PBEsol gives NbPtSi (Imma) a density of states within about 0.2 eV of the Fermi level of 0.439 states/eV per atom.

r2SCAN+SOC gives tetragonal UAsS (P4/nmm) a density of states within about 0.2 eV of the Fermi level of 0.934 states/eV per atom, a largest spin moment on one atom of 2.234 μB and a largest orbital moment on one atom, in size of 1.358 μB. In the lab, it shows an ordered moment of 1.2 μB (ZrSiS type, for U).

HISS predicts that orthorhombic ordered MnAl$_{1.5}$Ga$_{1.5}$ (C222) has a density of states within about 0.2 eV of the Fermi level of 0.318 states/eV per atom, a spin polarisation near the Fermi level of -13.45 % and a largest spin moment on one atom of 3.803 μB.

PBEsol gives tetragonal ordered BaAg$_{2}$In$_{1.5}$Ga$_{0.5}$ (P$\bar{4}$m2) (+0.5% [110] uniaxial strain) a density of states within about 0.2 eV of the Fermi level of 0.676 states/eV per atom, an energy relative to the unstrained cell of 0.021 meV/atom and a uniaxial stress, positive in tension of 0.107 GPa.

r2SCAN predicts that cubic YSe (F$\bar{4}$3m) has a density of states within about 0.2 eV of the Fermi level of 0.537 states/eV per atom, a mean Fermi velocity of 5.646 10⁵ m/s, a shear modulus (Hill average) of 8.91 GPa, a Young's modulus (Hill average) of 25.37 GPa, an energy relative to the rocksalt structure of 414.2 meV/atom and a Poisson's ratio (Hill average) of 0.423.

r2SCAN predicts that cubic SrGeS$_{3}$ (Pm$\bar{3}$m) has a density of states within about 0.2 eV of the Fermi level of 0.451 states/eV per atom, a shear modulus (Hill average) of 34.38 GPa, a Young's modulus (Hill average) of 88.29 GPa, an elastic constant C11 of 121.2 GPa, an elastic constant C12 of 41.56 GPa and an elastic constant C44 of 31.16 GPa.

LDA predicts that tetragonal Al$_{5}$Co (P4/mmm) (at the lattice parameters of AgAl$_{5}$) has a density of states within about 0.2 eV of the Fermi level of 0.482 states/eV per atom.

PBEsol predicts that trigonal Ag$_{3}$Pt$_{4}$Ir (P3m1) has a density of states within about 0.2 eV of the Fermi level of 1.219 states/eV per atom and a spin polarisation near the Fermi level of 0.96 %.

SCAN gives In2Ga3N4Sb (R3m) a density of states within about 0.2 eV of the Fermi level of 0.109 states/eV per atom.

MS-B86bl gives YNiGe2 (Cmcm) a density of states within about 0.2 eV of the Fermi level of 0.412 states/eV per atom.

PBEsol predicts that trigonal NbTaZr (P3m1) (-3.6% biaxial strain parallel to (0001)) has a density of states within about 0.2 eV of the Fermi level of 1.237 states/eV per atom, a mean Fermi velocity of 3.221 10⁵ m/s, an energy relative to the unstrained cell of 33.13 meV/atom and a mean in-plane stress, positive in tension of -7.541 GPa.

HISS predicts that monoclinic Mg$_{2}$Ge$_{3}$ (C2/m) (remark: doubtful) has a density of states within about 0.2 eV of the Fermi level of 0.277 states/eV per atom.

AM05 gives rhombohedral TaLaP$_{2}$ (R$\bar{3}$m) a density of states within about 0.2 eV of the Fermi level of 0.352 states/eV per atom, a mean Fermi velocity of 4.558 10⁵ m/s, a shear modulus (Hill average) of 68.84 GPa, a Young's modulus (Hill average) of 174.8 GPa, an elastic constant C11 of 210.2 GPa and an elastic constant C12 of 66.05 GPa.

HSE06 predicts that RuFeCoGa (F-43m) has a density of states within about 0.2 eV of the Fermi level of 0.501 states/eV per atom, a spin polarisation near the Fermi level of -57.13 % and a largest spin moment on one atom of 3.348 μB.

HSE06 gives trigonal Ga$_{2}$Cu$_{2}$YBa (P$\bar{3}$m1) a density of states within about 0.2 eV of the Fermi level of 0.467 states/eV per atom.

AM05 gives hexagonal Zn$_{4}$Sc$_{3}$Si$_{2}$ (P$\bar{6}$2m) a density of states within about 0.2 eV of the Fermi level of 0.356 states/eV per atom.